According to PBEsol, cubic potassium tantalate has an isotropic Poisson ratio (VRH) of 0.239, a longitudinal sound speed in the polycrystalline material of 7.324 km s⁻¹, a polycrystalline shear wave velocity of 4.290 km s⁻¹ and a θ_D from the mean sound velocity of 606.9 K. In the lab, KTaO3 (Pm-3m) shows a Poisson's ratio of 0.27 and a Debye temperature of 311 K (single crystal).